First-principles data

Crystal	System	Theory	Remark	Result
adlayer of MoCp on Si-terminated hexagonal MoSi2(10-11)	simulation cell of 1.07 nm² in the surface plane	rev-vdW-DF2	not checked against measurements; the surface itself rearranges; at best metastable in rev-vdW-DF2	mean formation energy per adsorbate (3.7 per nm², against Mo(s), CH4(g) and H2(g)) 4.63 eV
an adlayer of HCOO on Ru(10-15)	1.35 nm² cell	optB88-vdW//rev-vdW-DF2	a forced packing, past saturation	mean formation energy per adsorbate (11.8 per nm², against H2O(g), CH4(g) and H2(g)) 1.46 eV
an adlayer of SiH3 on Mo(321)	1.11 nm² cell	r2SCAN+rVV10//rev-vdW-DF2	-	mean formation energy per adsorbate (0.9 per nm², against SiH4(g) and H2(g)) -2.74 eV; mean formation energy per adsorbate (2.7 per nm², against SiH4(g) and H2(g)) -2.78 eV; mean formation energy per adsorbate (7.2 per nm², against SiH4(g) and H2(g)) -2.18 eV; mean formation energy per adsorbate (8.1 per nm², against SiH4(g) and H2(g)) -1.97 eV; mean formation energy per adsorbate (10.8 per nm², against SiH4(g) and H2(g)) -1.29 eV
adlayer of Me-amd on Si-terminated CoSi2(111)	1.12 nm² cell, Me-amd: N,N'-dimethylacetamidinate	RPBE//rev-vdW-DF2	not checked against measurements	mean formation energy per adsorbate (0.9 per nm², against CH4(g), NH3(g) and H2(g)) 5.01 eV; mean formation energy per adsorbate (1.8 per nm², against CH4(g), NH3(g) and H2(g)) 5.24 eV; mean formation energy per adsorbate (2.7 per nm², against CH4(g), NH3(g) and H2(g)) 5.54 eV; mean formation energy per adsorbate (3.6 per nm², against CH4(g), NH3(g) and H2(g)) 6.08 eV
CHC/NiSi(010) adlayer (Ni/Si-terminated substrate, axes b < a < c)	simulation cell of 1.16 nm² in the surface plane	optB88-vdW//rev-vdW-DF2	not checked against measurements; the surface itself rearranges; at best metastable in rev-vdW-DF2	mean formation energy per adsorbate (11.3 per nm², against CH4(g) and H2(g)) 3.59 eV
layer of adsorbed C atoms on Si/Ti-terminated C54 TiSi2(131) (lattice parameters a < b < c)	simulation cell of 1.11 nm² in the surface plane	RPBE//rev-vdW-DF2	not checked against measurements; the surface itself rearranges; at best metastable in rev-vdW-DF2; may be far too high, as forms that rebuild the surface were set aside	mean formation energy per adsorbate (10.9 per nm², against CH4(g) and H2(g)) 2.34 eV